First-principles data

hybrid DFT (HSE06) run on interstitial H near the interface of amorphous Al2O3 on ZnO(11-20), 2.3 Å into ZnO off interface 1, relaxed to 1 O bond(s) at charge +1 and to 2 Zn bond(s) at charge -1 (remark: one site in one model; a metastable level; this method missed its lab check) finished: transition level above valence band of ZnO (0/-1) = 1.54 eV, transition level below conduction band of ZnO (0/-1) = 0.98 eV, transition level above valence band of amorphous Al2O3 (0/-1) = 1.28 eV, transition level below conduction band of amorphous Al2O3 (0/-1) = 4.16 eV